First-principles data

PBEsol gives Fe11Ni2Co2Pt (P1) (close pair) a d_min(Ni–Ni) of 2.513 Å.
r2SCAN predicts that Mg₁₀NiRh₇Bi₂ (I4/mmm) (close pair) has a d_min(Ni–Ni) of 2.925 Å.
r2SCAN predicts that Mg₅NiRh₅P (P1) (far pair) has a d_min(Ni–Ni) of 4.021 Å.
r2SCAN predicts that Co₈Ga₇Ni (Cmmm) (middle pair) has a d_min(Ni–Ni) of 4.000 Å.
r2SCAN predicts that Hf₆NiPd₅Ga₆ (P6̄) (close pair) has a d_min(Ni–Ni) of 2.962 Å.
HSE06 predicts that Ca4Al5NiO13 (P1) (far pair) has a d_min(Ni–Ni) of 5.418 Å.